Task: estimate the r2SCAN result for ScCoNiGa [No. 216].
Answer: mean atoms-in-molecules (AIM) basin volume for Sc 9.7 Å³, mean atoms-in-molecules (AIM) basin volume for Co 14.5 Å³, mean atoms-in-molecules (AIM) basin volume for Ni 15.0 Å³ and mean atoms-in-molecules (AIM) basin volume for Ga 14.8 Å³

Task: estimate the r2SCAN result for AgAsO3 [C2/c].
Answer: heat of formation -0.95 eV/atom

Task: estimate the r2SCAN result for witherite (BaCO3) [Pnma].
Answer: mean atoms-in-molecules (AIM) basin volume for Ba 24.4 Å³, mean atoms-in-molecules (AIM) basin volume for C 3.1 Å³ and mean atoms-in-molecules (AIM) basin volume for O 16.2 Å³

Q: What does r2SCAN give for Sr3Ni4P4 [No. 71]?
A: The mean atoms-in-molecules (AIM) basin volume for Sr is 16.9 Å³, the mean atoms-in-molecules (AIM) basin volume for Ni is 14.6 Å³ and the mean atoms-in-molecules (AIM) basin volume for P is 20.9 Å³.

Q: What does r2SCAN give for heidornite (Na2Ca3B5O8(SO4)2(OH)2Cl)?
A: The mean atoms-in-molecules (AIM) basin volume for Na is 9.0 Å³, the mean atoms-in-molecules (AIM) basin volume for Ca is 11.9 Å³, the mean atoms-in-molecules (AIM) basin volume for H is 2.0 Å³, the mean atoms-in-molecules (AIM) basin volume for B is 1.3 Å³, the mean atoms-in-molecules (AIM) basin volume for S is 3.4 Å³ and the mean atoms-in-molecules (AIM) basin volume for Cl is 29.5 Å³.

Task: estimate the r²SCAN+rVV10 result for C11H8Cl2N2OZn [No. 15].
Answer: electron band mass 6.10 m_e

Q: What does r2SCAN give for Fr3AmF8 [No. 139]?
A: The magnetic moment per atom is 0.33 Bohr magnetons per atom.

Task: estimate the r2SCAN result for UGa2 [No. 191].
Answer: unscreened free-electron (Drude) plasma energy 2.17 eV, lowest plasmon energy 14.09 eV, solar energy absorption of an opaque layer 48 %, visible transmittance T_vis at a film thickness of 10 nm 22 % and avg. Im ε_inter for λ from 800 to 2500 nm 27

Task: estimate the r2SCAN result for Y5SiS4 [I4/m] (remark: metallic, and in good metals electrons carry most of the heat).
Answer: κ_el at room temperature from the Wiedemann–Franz relation 37 W m⁻¹ K⁻¹, B/G 1.58, v_l 6.05 km/s, v_t 3.54 km/s, mean sound speed 3.93 km/s, Debye characteristic temperature 417 K and minimum lattice contribution to the thermal conductivity 0.93 W m⁻¹ K⁻¹

Task: estimate the r2SCAN result for Na3Pb2NpS6 [C2/m].
Answer: electron band mass 5.10 m_e

Q: What does r2SCAN give for Ta4Ni9Cu3 [Pmm2]?
A: The Ta 5d partial density of states at the Fermi level per eV per Ta atom is 0.61, the Ni 3d partial density of states at the Fermi level per eV per Ni atom is 0.34 and the Cu 3d partial density of states at the Fermi level per eV per Cu atom is 0.099.

Q: What does r2SCAN give for Ag3Au2Zn2 [Immm]?
A: The shear elastic modulus is 26.5 GPa, the Young modulus is 73.6 GPa, the Poisson's ratio is 0.39, the mass per unit volume is 12.1 g cm⁻³, the bulk modulus under hydrostatic loading is 109 GPa and the universal anisotropy is 1.1.

Q: What does r²SCAN+rVV10 give for Hf3Bi2Te2 [No. 12]?
A: The V_zz(Bi) is 17.0 ×10²¹ V/m², the electric field gradient asymmetry η at the bismuth nucleus is 0.09, the absolute value of the nuclear quadrupole coupling constant of bismuth is 174 MHz, the max. NQR freq. (Bi) is 29.0 MHz, the V_zz(Te) is 4.77 ×10²¹ V/m² and the electric field gradient asymmetry η at the tellurium nucleus is 0.03.

Task: estimate the r2SCAN result for HfTa4Fe5 [No. 123].
Answer: mean atoms-in-molecules (AIM) basin volume for Hf 13.9 Å³, mean atoms-in-molecules (AIM) basin volume for Ta 14.7 Å³ and mean atoms-in-molecules (AIM) basin volume for Fe 14.6 Å³

Task: estimate the HSE06 result for Li3Dy2ErS6 [C2/m] (remark: 4f levels left out).
Answer: calculated lowest direct bandgap 3.39 eV

Task: estimate the r²SCAN+rVV10 result for Ba5GaBr5 [No. 12].
Answer: atomic volume 41.0 A^3/atom